DFT results

wurtzite GaN co-doped with Mg (12.5% of cation sites) and Mo (4.17% of cation sites), stress-free, one quasi-random Ga40Mg6Mo2N48 cell by LDA (remark: not checked against measurements) → a lattice parameter 3.189 Å, unit-cell dimension along the c axis 5.153 Å
zb-AlN:Zn,V with Zn on 25% and V on 12.5% of cation sites, stress-free, one quasi-random Al30Zn12V6N48 cell by r²SCAN+rVV10 (remark: not checked against measurements) → a lattice parameter 4.428 Å
orthorhombic Pca2_1 Hf<sub>0.5</sub>Zr<sub>0.5</sub>O<sub>2</sub> with Al and Ga on 3.12% and 3.12% of the cation sites and compensating V_O on 1.56% of the O sites, stress-free, one quasi-random Hf15Zr15AlGaO63 cell by HSE06 (remark: not checked against measurements) → a lattice parameter 5.254 Å, lattice constant b 5.028 Å, unit-cell dimension along the c axis 5.064 Å
w-GaN:Gd with Gd at 16.7% of cation sites, (0001) film at -3% biaxial strain, one quasi-random Ga40Gd8N48 cell by PBEsol (remark: not checked against measurements) → a lattice parameter 3.194 Å, unit-cell dimension along the c axis 5.395 Å
GaN in the B4 (wurtzite) structure, (0001) film at +1% biaxial strain by PBEsol (remark: not checked against measurements) → a lattice parameter 3.214 Å, unit-cell dimension along the c axis 5.161 Å
polar orthorhombic (Pca21) HfO<sub>2</sub> with Gd on 6.25% of the cation sites and F on 3.12% of the anion sites, stress-free, one quasi-random Hf30Gd2O62F2 cell by HSE06 (remark: not checked against measurements) → a lattice parameter 5.271 Å, lattice constant b 5.062 Å, unit-cell dimension along the c axis 5.093 Å
Rh<sub>3</sub>Nb in P6<sub>3</sub>/mmc by PBEsol → unit-cell parameter a 5.4713 Å, length of lattice vector c 4.3879 Å
perovskite SrTiO3 with 1 Ba for Sr in 8 formula units, stress-free, space group R3m, pseudocubic axes a ≤ b ≤ c by r²SCAN+rVV10 (remark: not checked against measurements) → unit cell parameter a 3.911 Å, lattice parameter b 3.911 Å, length of lattice vector c 3.911 Å, V/f.u. 59.82 Å^3, mean octahedron–anion–octahedron bond angle 176.3 °
zincblende ZnO with 33.3% Ca cation substitution, stress-free, one quasi-random Zn32Ca16O48 cell by PBEsol (remark: not checked against measurements) → a lattice parameter 4.736 Å
Si-doped wurtzite GaN with Si on 12.5% of cation sites and charge-compensating vacancies on 4.17% of cation sites, stress-free, one quasi-random Ga40Si6N48 cell by r²SCAN+rVV10 (remark: not checked against measurements) → a lattice parameter 3.148 Å, unit-cell dimension along the c axis 5.120 Å
anatase-type TiO<sub>2</sub> with Ge occupying 1 of the Ti sites in 8 formula units, stress-free, space group P-42m, the ideal anatase cell's axes a ≤ b by LDA (remark: not checked against measurements) → unit cell parameter a 3.725 Å, lattice parameter b 3.725 Å, length of lattice vector c 9.497 Å, V/f.u. 32.94 Å^3
random wurtzite Ga0.917Sc0.083N alloy by r2SCAN → a<sub>0</sub> 3.213 Å, lattice constant c 5.198 Å, mean d(Ga-N) 1.952 Å, mean d(N-Sc) 2.068 Å